Simulation summary

Task: estimate the PBEsol result for AgZr2Sc2 (space group No. 139).
Answer: elastic stiffness constant C33 110.2 GPa, elastic stiffness constant C44 51.58 GPa, ħω_p (directional average) 3.744 eV, free-carrier plasma energy in the ab plane 4.008 eV, ω_p ∥ c 3.150 eV and orientationally averaged ρλ figure of merit 11.20 10⁻¹⁶ Ω m²

Task: estimate the rVV10 result for Ge3La2S6 (space group No. 160).
Answer: elastic stiffness constant C33 39.78 GPa, elastic stiffness constant C44 14.65 GPa and Poisson's ratio (Hill) 0.286

Q: What does PBEsol give for HfV2CN2 (space group I4mm)?
A: The elastic stiffness constant C33 is 465.0 GPa, the elastic stiffness constant C44 is 131.6 GPa, the ħω_p (directional average) is 5.420 eV, the free-carrier plasma energy in the ab plane is 6.530 eV, the ω_p ∥ c is 1.688 eV and the orientationally averaged ρλ figure of merit is 7.552 10⁻¹⁶ Ω m².

Q: What does PBEsol give for Ni3Sr2 (space group No. 164)?
A: The elastic stiffness constant C33 is 50.18 GPa, the elastic stiffness constant C44 is 5.30 GPa and the Poisson's ratio (Hill) is 0.295.

Task: estimate the PBEsol result for Rb2CaMgAs2 (space group P-4m2).
Answer: elastic stiffness constant C33 37.48 GPa, elastic stiffness constant C44 9.79 GPa, Poisson's ratio (Hill) 0.255, polycrystalline longitudinal sound velocity 3.585 km/s, transverse acoustic velocity v_T in polycrystalline form 2.054 km/s and Debye temperature (elastic) 216.5 K

Q: What does r2SCAN give for Fr2AgCl5 (space group P4/mmm)?
A: The elastic stiffness constant C33 is 24.18 GPa, the elastic stiffness constant C44 is 8.29 GPa, the Poisson's ratio (Hill) is 0.264, the polycrystalline longitudinal sound velocity is 2.188 km/s, the transverse acoustic velocity v_T in polycrystalline form is 1.239 km/s and the Debye temperature (elastic) is 125.1 K.

Task: estimate the PBEsol result for ScHf2B6 (space group P6/mmm).
Answer: elastic stiffness constant C33 458.2 GPa, elastic stiffness constant C44 256.4 GPa, Poisson's ratio (Hill) 0.123, polycrystalline longitudinal sound velocity 8.058 km/s, transverse acoustic velocity v_T in polycrystalline form 5.284 km/s and Debye temperature (elastic) 806.9 K

Task: estimate the PBEsol result for CuRu2Hf3 (space group No. 123).
Answer: elastic stiffness constant C33 264.0 GPa, elastic stiffness constant C44 79.21 GPa, Poisson's ratio (Hill) 0.306, polycrystalline longitudinal sound velocity 4.651 km/s, transverse acoustic velocity v_T in polycrystalline form 2.460 km/s and Debye temperature (elastic) 321.6 K